Calculated properties

| Compound | Symmetry | System | Method | Remark | Result | expt. |
|---|---|---|---|---|---|---|
| lautite (CuAsS) | Pnma | N substituting for S, 1 in 8 | r2SCAN-L | - | density of states within about 0.4 eV of the Fermi level 0.195 states/eV per atom | - |
| triclinic Ag3Ni4Ru | P1, no. 1 | - | r2SCAN | - | density of states within about 0.4 eV of the Fermi level 0.966 states/eV per atom; spin polarisation near the Fermi level -60.05 %; largest spin moment on one atom 1.674 μB | - |
| tetragonal BiCu2La5 | I4/mcm, no. 140 | Ba substitutional on La (12-fold site), substituted fraction x = 1/20 | r2SCAN+SOC | doubtful: the cells may differ in a second way, such as a distortion that only some of them made, so their differences needn't come from the stated change | density of states within about 0.4 eV of the Fermi level 1.048 states/eV per atom | - |
| cubic Al4SnY | F-43m, no. 216 | neutral Sn vacancy defect, calculated in a cell of 48 atoms | HISS | - | density of states within about 0.4 eV of the Fermi level 0.479 states/eV per atom | - |
| tetragonal Ca2NNiPt | P4/mmm, no. 123 | neutral Ca antisite on the Pt site, calculated in a cell of 30 atoms | vdW-DF3-opt1 | - | density of states within about 0.4 eV of the Fermi level 0.471 states/eV per atom | - |
| orthorhombic Al5Ge | Cmmm, no. 65 | neutral Ge vacancy defect, calculated in a cell of 36 atoms | r2SCAN | - | density of states within about 0.4 eV of the Fermi level 0.393 states/eV per atom | - |
| cubic Ag7In | Fm-3m, no. 225 | Pb substitutional on In, substituted fraction x = 1/4 | r2SCAN+rVV10 | - | density of states within about 0.4 eV of the Fermi level 0.236 states/eV per atom | - |
| cubic manganese aluminum | Pm-3m, no. 221 | - | LDA (VWN) | - | density of states within about 0.4 eV of the Fermi level 1.173 states/eV per atom; spin polarisation near the Fermi level -61.97 %; largest spin moment on one atom 1.950 μB | MnAl (τ, P4/mmm): ordered moment = 1.94 μB (for Mn) |
| hexagonal Mo2NbTe8W | P-6m2, no. 187 | As substitutional on Te (site 4 of 4), substituted fraction x = 1/32 | r2SCAN+rVV10 | doubtful: the cells may differ in a second way, such as a distortion that only some of them made, so their differences needn't come from the stated change | density of states within about 0.4 eV of the Fermi level 0.363 states/eV per atom | - |
| trigonal AsCo6P5Ta3 | P31c, no. 159 | distant dopant pair | HSE03 | - | density of states within about 0.4 eV of the Fermi level 0.400 states/eV per atom | - |
| tetragonal AgW4 | I4/m, no. 87 | - | HSE06 | - | density of states within about 0.4 eV of the Fermi level 0.581 states/eV per atom | - |
| monoclinic Al2GaHf2W | C2/m, no. 12 | - | r2SCAN | - | density of states within about 0.4 eV of the Fermi level 0.535 states/eV per atom; shear modulus (Hill average) 102.7 GPa; Young's modulus (Hill average) 252.5 GPa; energy of mixing from Hf2WAl3 and Hf2WGa3 in the R-3m structure -10.12 meV/atom; Poisson's ratio (Hill average) 0.230; longitudinal speed of sound in a polycrystal 5.239 km/s | - |
| monoclinic GaGe2Na5 | P2_1/m, no. 11 | Pb substitutional on Ga, substituted fraction x = 1/4 | PBEsol | - | density of states within about 0.4 eV of the Fermi level 0.216 states/eV per atom | - |
| Sc2Pt3CuSi4 | P-4m2 | neutral Sc-on-Pt antisite (5-fold site), 40-atom cell | vdW-DF3-opt2 | - | density of states within about 0.4 eV of the Fermi level 0.450 states/eV per atom | - |
| hexagonal Mg14NiSn | P-6m2, no. 187 | neutral C in an interstitial position, calculated in a cell of 32 atoms | vdW-DF2 | doubtful: the cells may differ in a second way, such as a distortion that only some of them made, so their differences needn't come from the stated change | density of states within about 0.4 eV of the Fermi level 0.381 states/eV per atom | - |
| Nb2B3 | C2/c | Al substituting for B (site 1 of 3), 1 in 30 | HSE12 | - | density of states within about 0.4 eV of the Fermi level 0.226 states/eV per atom | - |
| hexagonal SnTi2 | P6_3/mmc, no. 194 | - | LDA | - | density of states within about 0.4 eV of the Fermi level 0.979 states/eV per atom | - |
| monoclinic CuGa2Pd3 | C2/c, no. 15 | Au substitutional on Cu, substituted fraction x = 1/4 | r2SCAN | - | density of states within about 0.4 eV of the Fermi level 0.249 states/eV per atom | - |
| hexagonal dinickel germanide | P6_3/mmc, no. 194 | - | r2SCAN | - | density of states within about 0.4 eV of the Fermi level 0.547 states/eV per atom | - |
| TiRh4Al3 | P4/mmm | neutral Al vacancy (site 3 of 3), 32-atom cell | r2SCAN+rVV10 | - | density of states within about 0.4 eV of the Fermi level 0.339 states/eV per atom | - |
| YAuSi | P31m | Ag substituting for Au, 1 in 9 | r2SCAN | - | density of states within about 0.4 eV of the Fermi level 0.179 states/eV per atom | - |
| Ti4GaC2As | P-6m2 | Ta substituting for Ti (site 2 of 2), 1 in 16 | HSE06 | - | density of states within about 0.4 eV of the Fermi level 0.357 states/eV per atom | - |
| cubic TbTl3 | Pm-3m, no. 221 | - | PBEsol+SOC | not the ground state | density of states within about 0.4 eV of the Fermi level 1.772 states/eV per atom; largest spin moment on one atom 5.591 μB; largest orbital moment on one atom, in size 1.795 μB | - |
| orthorhombic GeLa2Zn3 | Pmm2, no. 25 | Hg substitutional on Zn (next to 2 Ge and 1 Zn), substituted fraction x = 1/12 | HSEsol | - | density of states within about 0.4 eV of the Fermi level 0.618 states/eV per atom | - |
| LaPbO | P4/nmm | - | HSE06 | doubtful | density of states within about 0.4 eV of the Fermi level 0.208 states/eV per atom | - |
| rhombohedral CaIn2Pd4Sn | R-3m, no. 166 | Ge substitutional on Sn, with 25% germanium | HSEsol | - | density of states within about 0.4 eV of the Fermi level 0.279 states/eV per atom | - |
| monoclinic Ag11AuSn4 | Pm, no. 6 | distant dopant pair | mBEEF | doubtful | density of states within about 0.4 eV of the Fermi level 0.279 states/eV per atom | - |
| tetragonal BiCa2NZn | P4/mmm, no. 123 | - | sX-LDA | - | density of states within about 0.4 eV of the Fermi level 0.102 states/eV per atom | - |
| orthorhombic Co3NiSi4Ti2 | C222, no. 21 | - | LDA | - | density of states within about 0.4 eV of the Fermi level 0.699 states/eV per atom | - |
| orthorhombic MoV14W | Cmmm, no. 65 | - | r2SCAN+SOC | - | density of states within about 0.4 eV of the Fermi level 1.393 states/eV per atom | - |
| tetragonal FeNi5PdPt | P4/mmm, no. 123 | neutral Pt vacancy defect, calculated in a cell of 32 atoms | BEEF-vdW | - | density of states within about 0.4 eV of the Fermi level 1.117 states/eV per atom; spin polarisation near the Fermi level -55.15 %; net spin moment of the cell 26.48 μB; largest spin moment on one atom 2.930 μB | - |
| hexagonal AlB8Nb2Ta | P6/mmm, no. 191 | W substitutional on Ta, substituted fraction x = 1/4 | r2SCAN+rVV10+SOC | - | density of states within about 0.4 eV of the Fermi level 0.248 states/eV per atom | - |